Calculated properties

We ran optB88-vdW//rev-vdW-DF2 on acac loss from adsorbed MoO(acac), giving MoO* + acac*, on Mo(110) (acac: acetylacetonate) (remark: this method puts whole depositions too far uphill) and found that its reaction energy for separately adsorbed reactants and products is 0.51 eV.
When the reaction CH₃C(CH)C(CH₂)(CH₃)O* + O* → CH₃C(C)C(CH₂)(CH₃)O* + OH* on the Ru(0001) surface is calculated with rev-vdW-DF2 (remark: not checked against measurements), the reaction energy for separately adsorbed reactants and products is 0.18 eV.